r2SCAN+rVV10 run on Cs2 Np2 Pu1 Te6 (C2/m) finished: partial DOS of Np 6d states at E_F per eV and Np atom = 0.044, partial DOS of Np 5f states at E_F per eV and Np atom = 0.099, partial DOS of Pu 6d states at E_F per eV and Pu atom = 0.010, partial DOS of Pu 5f states at E_F per eV and Pu atom = 0.60, partial DOS of Te 5s states at E_F per eV and Te atom = 0.001, partial DOS of Te 5p states at E_F per eV and Te atom = 0.037